amorphous phase of Si4O5N2, reaction Si-O + HCl → Si-Cl + H-O of one molecule with one Si-O bond, for one representative 1.64 Å Si–O bond, attacked Si coordinated by 3 O and 1 N, leaving O by 2 Si, Si–O–Si angle 117° / PBE0-D3(BJ) on r²SCAN+rVV10 geometries (remark: not checked against measurements; a learned potential made the glass) / energy of the molecular precursor state relative to the gas-phase molecule plus the empty glass 0.87 eV
O vacancy with 2 N in place of 2 O beside it near the interface of orthorhombic Hf0.5Zr0.5O2(100) on amorphous Al2O3, within non-crystalline Al2O3, 0.0 Å from interface no. 1 / TASK (remark: one site in one model; a metastable level in HSE06; involves a charge at which two N have bonded as N2 or its anion; includes a wider rearrangement of the stack; the same calculation in HSE06 missed its lab check) / ε(+5/+4) above the valence band of orthorhombic-phase Hf0.5Zr0.5O2 1.42 eV / ε(+4/+3) above the valence band of orthorhombic-phase Hf0.5Zr0.5O2 2.12 eV / ε(+3/+2) above the valence band of orthorhombic-phase Hf0.5Zr0.5O2 1.30 eV / ε(+2/+1) above the valence band of orthorhombic-phase Hf0.5Zr0.5O2 3.23 eV
the reaction Al(CH3)3* + RuCl2(CO)3* → Al(CH3)3Cl* + RuCl(CO)3* on Al/Ru-terminated RuAl(110) / rev-vdW-DF2 (remark: this method puts whole depositions too far uphill) / ΔEr (each adsorbed species calculated separately) 0.16 eV
HfZrO4 (space group Pc), N on O's site next to N on O's site, polar orthorhombic phase, Hf and Zr in alternate (001) planes, charge +1, spin 1/2, on the O site with 1 Hf and 2 Zr at a mean 2.11 Å and the O site with 1 Hf and 2 Zr at a mean 2.11 Å, about C1 symmetry, nucleus: N with 1 N at 1.36 Å, 1 Zr at 2.06 Å and 1 Hf at 2.16 Å, part of the defect and with the most spin / PBEsol on HSE06 geometries / ¹⁴N isotropic hyperfine coupling constant 11.0 MHz / ¹⁴N dipolar HFCC A_dip (A∥ = A_iso + 2A_dip) 24.1 MHz / ¹⁴N nuclear quadrupole coupling constant -4.08 MHz / local spin population from Voronoi analysis 0.493 electrons
rutile tin dioxide, substitutional yttrium impurity at the tin site (Y_Sn), M_tot = 2 μ_B at q = +1, M_tot = 1 μ_B at q = 0 / DD-r²SCAN (remark: such values missed their lab check) / effective phonon frequency ħΩ for charge state +1 in the +1/0 configuration coordinate diagram 25 meV / lattice relaxation energy in charge state 0, starting from the relaxed structure of charge state +1 1.41 eV / Huang–Rhys S of the final charge state 0 after a vertical transition at the geometry of charge state +1 43 / effective phonon frequency ħΩ for charge state 0 in the +1/0 configuration coordinate diagram 29 meV / full width at half maximum of the emission band at 0 K for electron capture at charge +1 0.53 eV
PtF6* dissociation to PtF5* + F* at the (111) surface of platinum / rev-vdW-DF2 (remark: this method puts whole depositions too far uphill) / ΔEr (each adsorbed species calculated separately) -0.27 eV
BH2 adsorbed on Rh(211) precovered with 1.7 hfac per nm², 1.78 nm² cell, hfac: hexafluoroacetylacetonate / rev-vdW-DF2 (remark: this method missed its lab check on clean surfaces; the layer has a lower arrangement that the search missed; the search may have missed a lower arrangement of the layer; the clean surface's cell may differ in width) / coverage-induced change in adsorption energy from the clean surface (positive if weaker) 0.10 eV
α-cristobalite SiO2(101) slab with 4.9 single Si–OH groups per square nanometer of surface, reaction Ga-O-H* + SiH(NMe2)3 → Ga-O-SiH(NMe2)2* + HNMe2 (next cycle's ligand exchange; following O-H* + GaMe3 → O-GaMe2* + CH4 and then O-GaMe2* + H2O → O-GaMe(OH)* + CH4 and then O-GaMe(OH)* + H2O → O-Ga(OH)2* + CH4; the grafted Ga is bonded to one O and one OH of the surface), 1.63 nm² supercell / r²SCAN+rVV10 (remark: the starting surface has a lower form; so low a frequency is only rough) / TS imaginary frequency (lower bound) 105 cm⁻¹
layered hexagonal Al0.67Sc0.33N (flatness imposed) with an As content of 2.08% on the anion sublattice, fully relaxed, single Al32Sc16N47As SQS / r²SCAN+rVV10 / mean atomic charge of Al from Bader analysis 2.50 e / mean atomic charge of Sc from Bader analysis 1.88 e / mean atomic charge of N from Bader analysis -2.30 e / mean atomic charge of As from Bader analysis -2.11 e
Zr2Si (space group I4/mcm), antisite disorder, long-range order parameter 0.74, where 1 is ordered and 0 random / PBEsol / crystal density 6.07 g/cm³ / volume change relative to the perfect crystal with the same number of lattice sites (uncertainty at least 0.5 percentage points) 1.6 %
CH2CHCH adsorbed on the mixed aluminum/rhodium-terminated (110) face of RhAl already covered with 3.0 iodine atoms per square nanometer, surface cell area 1.01 nm² / rev-vdW-DF2 / nearest-neighbour C_ads–Al_surf distance 2.00 Å / nearest-neighbour C_ads–Rh_surf distance 2.19 Å / C–H bond length in the adsorbate 1.10 Å / largest C-C bond length inside the adsorbate 1.47 Å
HCHO* → HCO* + H* on Mo(110) precovered with 10.7 O/nm², surface cell area 1.12 nm² / r²SCAN+rVV10//rev-vdW-DF2 (remark: the same calculation in rev-vdW-DF2 missed its lab check on clean surfaces' barriers; the layer has a lower arrangement that the search missed; any barrier to entering the layer is left out) / energy of the activated complex relative to the reactant in the gas phase -1.39 eV
SiH3N(CH3)2(ads) on NbSi2(10-12) with Si termination and a precoverage of 13.7 Si/nm², surface cell area 1.53 nm² / r²SCAN+rVV10//rev-vdW-DF2 (remark: the same calculation in rev-vdW-DF2 missed its lab check on clean surfaces; the surface itself rearranges; an adsorbed state may be short-lived; it may split as it lands; the layer has a lower arrangement that the search missed; it binds differently on the clean surface) / coverage-induced change in adsorption energy from the clean surface (positive if weaker) 0.72 eV
cuprous oxide (space group Pn-3m, no. 224), substitutional niobium impurity at the copper site (Nb_Cu) / HSE06 (remark: this charge state isn't settled) / nearest-neighbour Nb–O distance, charge state -1 1.76 Å / displacement of Nb from the lattice site in charge state -1 0.26 Å
alpha-gallium oxide (space group R-3c, no. 167), argon interstitial (Ar_i) / r²SCAN with HSE06 band edges (remark: the carriers may be the host's own; a lower state may be missing) / zero-phonon line for electron capture in charge state +1 2.53 eV / lattice relaxation energy for electron capture by the +1 charge state 1.67 eV / average phonon energy ⟨ħω⟩ for electron trapping at a defect of charge +1 53 meV / S (Huang–Rhys, lower bound) for e⁻ capture at q = +1 31.6 / classical barrier for nonradiative electron capture in the +1 charge state 0.11 eV / full width at half maximum of the emission band at 300 K for electron capture at charge +1 0.80 eV
initially bare monoclinic WO3(001), after adsorbing 2.8 HCl per nm², 1.08 nm² cell / r²SCAN+rVV10 / average Bader charge on added Cl atoms coordinated to 1 W -0.54 e / mean Cl-W bond length for added chlorine bonded to 1 W 2.390 Å